HSE run on zincblende InP (F-43m), Ni_i (remark: a lower state may be missing; this method missed its lab check on levels) finished: emission FWHM at room temperature for hole capture in charge state 0 = 0.27 eV
DD-RSH-CAM run on ferroelectric TaLiO3, Y_Li finished: emission FWHM at room temperature for hole capture in charge state +1 = 0.65 eV
HSE run on zincblende ZnTe, N_i (remark: a lower state may be missing; this method missed its lab check on levels) finished: emission linewidth at room temperature for electron capture by the 0 charge state = 0.31 eV
DD-RSH-CAM run on ScAl7N8 (Cm), Ag on Sc's site, an ordered alloy finished: emission linewidth at room temperature for electron capture by the -1 charge state = 0.54 eV
HSE run on 4H-SiC (P63mc), Mg on Si's site, on the 2a site with 4 C neighbours at a mean 1.88 Å (remark: a lower state may be missing) finished: emission linewidth at room temperature for electron capture by the -1 charge state = 0.44 eV
DD-RSH-CAM run on zincblende AlP, B_P finished: emission FWHM at room temperature for hole capture in charge state -2 = 0.36 eV
DD-RSH-CAM run on ordered Ga0.125Al0.875N (Cm), Er_Ga, an ordered alloy finished: emission linewidth at room temperature for electron capture by the +1 charge state = 0.61 eV
HSE run on m-HfO2, Ru_Hf finished: emission linewidth at room temperature for electron capture by the 0 charge state = 0.64 eV
HSE run on zincblende GaSb, As_Ga (remark: an unsure finite-size correction) finished: emission FWHM at room temperature for hole capture in charge state 0 = 0.19 eV
DD-RSH-CAM run on HfZrO4 (P-1), B on Zr's site, an ordered alloy (remark: this method missed its lab check on levels) finished: emission linewidth at room temperature for electron capture by the 0 charge state = 0.79 eV
DD-RSH-CAM run on h-BN, Mg_B (remark: this method missed its lab check on levels) finished: emission linewidth at room temperature for electron capture by the 0 charge state = 0.76 eV
HSE run on MgO (Fm-3m), Pt on Mg's site finished: emission FWHM at room temperature for hole capture in charge state 0 = 0.79 eV
DD-RSH-CAM run on m-ZrO2, Mg_i (remark: a lower state may be missing; a charge may not be stable; this method missed its lab check on levels) finished: emission FWHM at room temperature for hole capture in charge state +1 = 0.67 eV
DD-RSH-CAM run on corundum (Al2O3), Hf_Al (remark: this method missed its lab check on levels) finished: emission FWHM at room temperature for hole capture in charge state 0 = 0.80 eV
HSE run on wurtzite AlN, Ce_Al (remark: not checked against measurements) finished: emission linewidth at room temperature for electron capture by the +1 charge state = 0.63 eV
DD-RSH-CAM run on B-Ta2O5, Ga_Ta finished: emission linewidth at room temperature for electron capture by the -1 charge state = 0.86 eV
HSE run on Al7BN8 (Cm), Sb_Al, an ordered alloy, on the 4b site with 4 N neighbours at a mean 1.90 Å (remark: a charge may not be stable) finished: emission FWHM at room temperature for hole capture in charge state +1 = 0.77 eV
HSE run on zinc-blende GeSi (F-43m), interstitial Ta (remark: a lower state may be missing; this method missed its lab check on levels) finished: emission linewidth at room temperature for electron capture by the +1 charge state = 0.20 eV
HSE run on sinoite (Si2ON2), Mg_Si finished: emission linewidth at room temperature for electron capture by the -1 charge state = 0.80 eV
DD-RSH-CAM run on wurtzite GaN, Zn_Ga (remark: this method missed its lab check on levels) finished: emission linewidth at room temperature for electron capture by the 0 charge state = 0.49 eV
HSE run on ferroelectric NbLiO3 (R3c), Al_Li finished: emission FWHM at room temperature for hole capture in charge state +1 = 0.62 eV
DD-RSH-CAM run on C-type Dy2O3, W_i (remark: a lower state may be missing; a charge may not be stable; this method missed its lab check on levels) finished: emission linewidth at room temperature for electron capture by the +4 charge state = 0.72 eV
DD-RSH-CAM run on ordered In0.125Al0.875N (Cm), Ta_i, an ordered alloy (remark: a lower state may be missing; this method missed its lab check on levels) finished: emission linewidth at room temperature for electron capture by the +4 charge state = 0.65 eV
HSE run on diamond cubic Si (Fd-3m), Mo_i (remark: a lower state may be missing; this method missed its lab check on levels) finished: emission linewidth at room temperature for electron capture by the +1 charge state = 0.17 eV
DD-RSH-CAM run on zincblende ZnSe, Ge_Zn (remark: a charge may not be stable) finished: emission linewidth at room temperature for electron capture by the +2 charge state = 0.44 eV
HSE run on β-Si3N4, Zr_Si finished: emission FWHM at room temperature for hole capture in charge state -1 = 0.68 eV
HSE run on wurtzite CdS (P63mc), Sb on Cd's site (remark: a charge may not be stable) finished: emission linewidth at room temperature for electron capture by the +2 charge state = 0.41 eV
HSE run on diamond-cubic Ge, H_Ge (remark: an unsure finite-size correction; may be too deep; a charge may not be stable; this method missed its lab check on levels) finished: emission FWHM at room temperature for hole capture in charge state -2 = 0.18 eV
DD-RSH-CAM run on ZnInGaO4 (R3m), W on In's site finished: emission FWHM at room temperature for hole capture in charge state +2 = 0.71 eV
HSE run on Al2MgO4 spinel, Ba_Mg (remark: a charge may not be stable) finished: emission linewidth at room temperature for electron capture by the +1 charge state = 0.73 eV
DD-RSH-CAM run on rutile TiO2 (P42/mnm), Zn_i (remark: a lower state may be missing; this method missed its lab check on levels) finished: emission FWHM at room temperature for hole capture in charge state +1 = 0.74 eV
HSE run on rutile SnO2, Cu_Sn (remark: this method missed its lab check on levels) finished: emission linewidth at room temperature for electron capture by the 0 charge state = 0.60 eV